Calculated properties

We ran r2SCAN+rVV10 on Cs₂WO₄ (caesium tungstate) (C2/m) and found that its formation energy per atom is -2.40 eV/atom.
When SiO2 (Immm) is calculated with PBE, the formation energy per atom is -2.68 eV/atom. Experimentally, SiO2 (α quartz, P3121) has a formation enthalpy of -911 kJ/mol (298.15 K).
We ran r2SCAN on Ti₂PdS₄ (Cm) and found that its formation energy per atom is -1.26 eV/atom.
When CrO2Cl2 (P21) is calculated with r2SCAN+rVV10, the formation energy per atom is -1.34 eV/atom.
When FeLiRb₂O₄ (C2) is calculated with PBE, the formation energy per atom is -1.50 eV/atom.
When Cu₂AsO₄ (I4̄2m) is calculated with r2SCAN, the formation energy per atom is -0.96 eV/atom.
When SnHgF₆ (R3̄) is calculated with optB86b-vdW, the formation energy per atom is -2.15 eV/atom.
We ran r2SCAN on ZnRh₂Li (Fm3̄m) and found that its formation energy per atom is -0.20 eV/atom.
When SnCaNa₂S₄ (I4̄2m) is calculated with r2SCAN, the formation energy per atom is -1.30 eV/atom.
We ran r2SCAN on PbPtGd (P6̄2m) and found that its formation energy per atom is -0.93 eV/atom.
We ran HSE06 on CsNbF₆ (cesium hexafluoroniobate(V)) (Fm3̄m) and found that its formation energy per atom is -3.31 eV/atom.
When Bi₃Ba₄NaO₁₁ (I4mm) is calculated with r2SCAN, the formation energy per atom is -2.04 eV/atom.
We ran r2SCAN+U on TaFeSr₂O₆ (P4/mbm) and found that its formation energy per atom is -3.01 eV/atom.
When WPbS₂ (P6₃/mmc) is calculated with r2SCAN, the formation energy per atom is -0.56 eV/atom.
We ran r2SCAN+U on PtCoO₃ (Fddd) and found that its formation energy per atom is -0.82 eV/atom.
We ran r2SCAN on InLu₃O₆ (R3̄) and found that its formation energy per atom is -3.34 eV/atom.
When Al₂Na (Fd3̄m) is calculated with r2SCAN, the formation energy per atom is 0.04 eV/atom.
When Ag₃AsCl₆ (P2₁) is calculated with r2SCAN, the formation energy per atom is -0.70 eV/atom.
When ScUS3 (Cmcm) is calculated with r2SCAN, the formation energy per atom is -2.10 eV/atom.
When SnHfF₈ (C2/c) is calculated with r2SCAN+rVV10, the formation energy per atom is -3.33 eV/atom.
When PbHgF3 (I4/mmm) is calculated with r2SCAN, the formation energy per atom is -2.03 eV/atom.
When IrV₂C (P6₃/mmc) is calculated with r2SCAN, the formation energy per atom is -0.62 eV/atom.
When OsMgSi (P4/nmm) is calculated with r2SCAN, the formation energy per atom is -0.32 eV/atom.
When SnIrHfLi (F4̄3m) is calculated with r2SCAN, the formation energy per atom is -0.43 eV/atom.